DFT results

When the gas-phase dissociative electron attachment e⁻ + TeCl(NEt2) → TeCl + NEt2⁻ is calculated with PBE0-D3(BJ)//ωB97X-D3(BJ) (remark: not checked against measurements), the thermochemical threshold energy at 0 K is 1.32 eV.
We ran ωB97M-V//ωB97X-D3(BJ) on the gas-phase dissociative electron attachment e⁻ + La(OEt)3 → La(OEt)2 + OEt⁻ (remark: not checked against measurements) and found that its thermochemical threshold energy at 0 K is 3.08 eV.
We ran ωB97M-V//ωB97X-D3(BJ) on the gas-phase ion-pair formation e⁻ + MnCp(CO)(PF3) → MnCp(CO)⁺ + PF3⁻ + e⁻ (remark: not checked against measurements; a ground state's spin is unsure) and found that its thermochemical threshold energy at 0 K is 7.32 eV.
When the gas-phase dissociative electron attachment e⁻ + Sc(iPr)Cl2 → ScCl2 + iPr⁻ is calculated with PBE0-D3(BJ)//ωB97X-D3(BJ) (remark: not checked against measurements), the thermochemical threshold energy at 0 K is 3.11 eV.
We ran PBE0-D3(BJ)//ωB97X-D3(BJ) on the gas-phase dissociative ionization e⁻ + Sb(NEtMe)2(OH) → Sb(NEtMe)(OH) + NEtMe⁺ (rearranged) + 2 e⁻ (remark: not checked against measurements) and found that its thermochemical threshold energy at 0 K is 7.57 eV.
When the gas-phase dissociative electron attachment e⁻ + SbH(iPr)2 → Sb(iPr)2 + H⁻ is calculated with r2SCAN-D4//ωB97X-D3(BJ) (remark: not checked against measurements), the thermochemical threshold energy at 0 K is 2.08 eV.
We ran B2GP-PLYP-D3(BJ)//ωB97X-D3(BJ) on the gas-phase dipolar dissociation e⁻ + NbCl5(py) → NbCl5⁻ + py⁺ + e⁻ (py: pyridine) (remark: not checked against measurements) and found that its thermochemical threshold energy at 0 K is 7.31 eV.
We ran B2GP-PLYP-D3(BJ)//ωB97X-D3(BJ) on the gas-phase dissociative ionization e⁻ + WCl5(NiPr2) → WCl4(NiPr2)⁺ + Cl + 2 e⁻ (remark: not checked against measurements) and found that its thermochemical threshold energy at 0 K is 9.38 eV.